DFT results

At the DFT-r2SCAN level, Nb2Se2S (P21/m) shows a V/N of 19.9 Å3/atom.